DFT results

compound & case & theory & remark & result \\
\hline
hydroxylated monoclinic HfO2(-111), with 2.3 terminal OH and 2.3 bridging OH per nm² & N atom (in C6H18HfN3; bonded to 2 C and Hf) of reacted Hf(NMe2)4 (split into C6H18HfN3 (on Hf and O) and C2H7N (with H from the slab, with no bond to the surface)), coverage 0.76 per nm² & HSE06 ΔSCF on r2SCAN+rVV10 geometries & its lab check passed, but had no case like this; other products may be lower & core-level N 1s binding energy (from the vacuum level of the adsorbate-free surface, calibrated to one measured line) 402.63 eV \\
TiN(111), with a full layer of NH in the places of the next N & surface N atom (bonded to H and 3 Ti, and to Ti of the adsorbate; 0.1 Å above the adsorbate-free surface's top heavy atom; one of 2 alike) beside the adsorbed product of the step N-H* + TiCl4 → N-TiCl3* + HCl, coverage 1.08 per nm² & PBEsol ΔSCF on r2SCAN+rVV10 geometries & its lab check passed, but had no case like this; an idealized termination; the product may have lower forms & core-level N 1s binding energy (from the Fermi level, calibrated to one measured line) 397.04 eV; core-level N 1s binding-energy shift (relative to the substrate's own line) -0.40 eV \\
OH-terminated α-cristobalite SiO$_2$(101) bearing 4.9 single Si–OH groups per square nanometer & N atom (in C4H12NO3Si; bonded to 2 C and Si; accepting an H bond from O) of the adsorbed product of the step O-SiMe2(NMe2)* + O3 → O-SiMe2(NMeCH2-OOOH)* (earlier: SiMe2(NMe2)2 binds at O-H and loses NMe2 as HNMe2), at a coverage of 0.61/nm² & r2SCAN ΔSCF on r2SCAN+rVV10 geometries & its lab check passed, but had no case like this; the product may have lower forms & core-level N 1s binding energy (from the vacuum level of the adsorbate-free surface, calibrated to one measured line) 404.74 eV \\
Si$_{0.5}$Ge$_{0.5}$(100) with all dimers as OH–Si–Ge–H, alternating in orientation along the row & N atom (in C6H18HfN3; bonded to 2 C and Hf; one of 3 alike) of the adsorbed product of the step O-H* + Hf(NMe2)4 → O-Hf(NMe2)3* + HNMe2, at a coverage of 0.82/nm² & HSE06 ΔSCF on r2SCAN+rVV10 geometries & its lab check passed, but had no case like this; one random arrangement of the alloy; the product may have lower forms & core-level N 1s binding energy (from the vacuum level of the adsorbate-free surface, calibrated to one measured line) 402.46 eV \\
clean Ir(111) surface & N atom (bonded to N) of intact adsorbed N2, at a coverage of 0.98/nm² & PBEsol ΔSCF on r2SCAN+rVV10 geometries & - & core-level N 1s binding energy (from the Fermi level, calibrated to one measured line) 398.92 eV \\
clean C54 TiSi$_2$(001) surface & N atom (in C2H6N; bonded to 2 C, and to Ti of the surface) of reacted Ta(NMe2)5 (split into C8H24N4Ta (on Si and Ti) and C2H6N (on Ti)), at a coverage of 0.64/nm² & PBEsol ΔSCF on r2SCAN+rVV10 geometries & its lab check passed, but had no case like this; the thin slab distorts; the surface is metastable, as it has a lower form; other products may be lower & core-level N 1s binding energy (from the Fermi level, calibrated to one measured line) 397.84 eV \\
NH$_2$- and H-passivated Si(100)-2×1 (one of each per dimer, NH$_2$ lining one side of the row and H the other) & surface N atom (bonded to 3 H and Si; donating an H bond to Cl, donating an H bond to N; 0.1 Å below the adsorbate-free surface's top heavy atom) beside reacted Cl2 (split into Cl (on Si) and Cl (with no bond to the surface)), at a coverage of 0.85/nm² & HSE06 ΔSCF on r2SCAN+rVV10 geometries & other products may be lower & core-level N 1s binding energy (from the vacuum level of the adsorbate-free surface, calibrated to one measured line) 404.60 eV \\
bare (0001)-oriented β-Si$_3$N$_4$ surface & surface N atom (bonded to 2 Si, and to In of the adsorbate; 0.3 Å below the adsorbate-free surface's top heavy atom; one of 3 alike) beside reacted InMe3 (split into In (on N) and 3 × CH3 (on Si)), at a coverage of 0.67/nm² & PBEsol ΔSCF on r2SCAN+rVV10 geometries & its lab check passed, but had no case like this; the surface is metastable, as it has a lower form; other products may be lower & core-level N 1s binding energy (from the vacuum level of the adsorbate-free surface, calibrated to one measured line) 402.41 eV; core-level N 1s binding-energy shift (relative to the substrate's own line) -0.40 eV \\